{"formula": "Cd4Zn3S6Se", "sg": "R3m, #160", "case": "at a pressure of 2 GPa", "xc": "r2SCAN0", "computed band gap [eV]": 2.77}
{"formula": "Li2PtSb", "sg": "F-43m, #216", "xc": "PBEsol", "elastic constant C44 [GPa]": 64.05, "Poisson's ratio (Hill average)": 0.336}
{"formula": "bixbyite In2O3", "sg": "Ia-3, #206", "case": "+3% equibiaxial strain in (111), other strain components zero", "xc": "DD-r2SCANH", "computed smallest direct gap [eV]": 3.032, "experiment": "unstrained In2O3 (Ia-3): band gap 2.61 eV"}
{"formula": "Ga2Al2As3Sb", "sg": "Cmm2", "xc": "GFN1-xTB (tight binding)", "bulk modulus [GPa]": 60}